Simulation summary

## PbCdSn$_{2}$S$_{4}$ (space group C2/m)
DFT-LDA results
remark: doubtful: the gap is so narrow that the bands may be inverted
average electron effective mass: 0.22 m_0

## Sc$_{2}$TiZn$_{6}$ (space group P6/mmm)
PBEsol+SOC results
net magnetic moment μ: 0.07 Bohr magnetons per atom

## Cs$_{2}$GaCl$_{5}$ (space group I4mm)
r2SCAN+D4 results
remark: without LO-TO splitting
highest phonon wavenumber at q = 0 (without LO–TO splitting): 346 1/cm

## CdScAu2Si2 (space group P-6m2)
HSE results
DOS near E$_{F}$ (about ±0.2 eV): 0.264 states/eV per atom
G$_{VRH}$: 48.57 GPa
VRH-averaged elastic modulus E: 126.5 GPa
stiffness matrix element C11: 200.9 GPa
stiffness matrix element C12: 94.59 GPa
stiffness matrix element C13: 69.10 GPa

## NaKH$_{2}$ (space group R3m)
r²SCAN results
static k value: 10.6

## Co$_{2}$PtNiAlSi (space group I2$_{1}$2$_{1}$2$_{1}$)
GGA-PBEsol results
wavenumber of the lowest-lying optical phonon at the Brillouin zone centre (negative if imaginary): 87.98 1/cm

## Ag$_{2}$RuBr$_{6}$ (space group Fm$\bar{3}$m), constrained to the K$_{2}$RuBr$_{6}$ lattice
r²SCAN results
mean NN distance: 2.741 Å
mean bond length between the Ag site and its 12 nearest neighbours: 3.652 Å

## MgIr2Ga (space group P4/mmm), +1.5% biaxial strain in the (100) plane
GGA-PBEsol results
atomic volume: 14.2 Å³/atom

## Y$_{2}$RhSi (space group Amm2)
GGA-PBEsol results
wavenumber of the lowest-lying optical phonon at the Brillouin zone centre (negative if imaginary): 100.8 1/cm

## LaSc$_{5}$N$_{6}$ (space group P$\bar{3}$m1)
HSE12s+SOC results
calculated band gap: 0.50 eV

## In$_{2}$AgSn$_{2}$ (space group P$\bar{3}$m1)
optB88-vdW results
ΔH$_{f}$: 0.09 eV per atom

## Au5InGe (space group P4/mmm)
mBEEF results
remark: doubtful: it includes the strain energy of another functional's geometry
ΔH$_{f}$: -0.09 eV per atom